Simulation summary

At the r2SCAN+rVV10//rev-vdW-DF2 level, H loss from adsorbed SiH₄ to give SiH₃* and H* on the Co/Si termination of CoSi(100) after preadsorption of 3.4 CO/nm² (lateral cell area: 1.17 nm²) (remark: not checked against measurements; it may split as it lands; the slab's lower magnetic state isn't used) shows a reaction energy for separately adsorbed reactants and products of -0.31 eV.
At the r2SCAN+rVV10//rev-vdW-DF2 level, *Hf(NH)F → *Hf(NH) + *F on the Hf/N-terminated HfN(100) facet (remark: this method puts whole depositions too far uphill) shows a reaction energy for separately adsorbed reactants and products of 0.86 eV.